Q: What does r²SCAN+rVV10 give for the band of the bend of CH bonded to two C and Ru (mixed with the Si-O stretch of OH bonded to Ru and Si; the 5th highest in wavenumber of 5 such; 7 modes per cell) at the reacting site after the step O-H* + RuCp2 → O-Ru(C5H5)* + CpH on α-cristobalite SiO2(101) surface with 4.9 single silanol groups per nm² (A_cell = 1.6 nm²) (remark: not checked against measurements; the product may have lower forms)?
A: The IR intensity per cell with the field normal to the surface is 96 km/mol.

Task: estimate the ωB97M-V//r²SCAN+rVV10 result for the reaction Si-H* + SiMe3(NMe2) → Si-NMe2* + SiHMe3 (ligand's swap with surface hydrogen) on Si(100)-(2×1):H, one H per surface dimer atom (lateral cell area of 1.18 nm²) (remark: not checked against measurements).
Answer: adsorption energy before reaction (negative if bound) -0.52 eV, reaction energy after desorption of the gaseous product, relative to the separated reactants -0.05 eV, reaction energy from separated reactants to adsorbed products, before desorption -0.42 eV and desorption energy of the volatile product 0.36 eV

Q: What does DFT-r2SCAN give for a Zn atom (bonded to 5 O; to 4 O without the defect; 3.50 Å from the defect) at an O vacancy holding two H (charge 0; as two H on metals; the missing O was bonded to 1 In, 1 Ga and 2 Zn; nearest metals Ga at 1.9 Å, Zn at 2.1 Å, Zn at 3.1 Å, In at 3.3 Å and In at 3.4 Å) in amorphous InGaZnO4 cooled from the melt at 270 K/ps (remark: not checked against measurements; a learned potential made the glass; includes a lasting rearrangement of the glass; with the core hole its sign may differ)?
A: The initial-state Zn 1s core-level binding energy shift relative to the Zn average in the defect-free film is -0.35 eV and the initial-state ΔBE(Zn 1s) vs. the same atom without the defect is -0.07 eV.

Q: What does DD-RSH-CAM give for P on Si's site in α-Si3N4 (P31c) (on the 6c site with 4 N neighbours at a mean 1.73 Å) (remark: this charge state isn't settled)?
A: The distance between P and its nearest neighbor N in the -4 charge state is 1.81 Å, the P off-site displacement, q = -4 is 0.92 Å, the distance between P and its nearest neighbor N in the -5 charge state is 1.90 Å and the P off-site displacement, q = -5 is 0.94 Å.